First-principles data

## NaMn7O7F in P3m1, +1.6% uniaxial strain along [0001]
PBE results
remark: not the ground state
cell parameter a: 3.435 Å
length of lattice vector c: 22.19 Å
volumetric mass density: 3.943 g/cm³
mean nearest-neighbour (NN) spacing: 2.080 Å
smallest first-neighbour distance of manganese: 2.050 Å
first-shell Mn bond distance (max.): 2.139 Å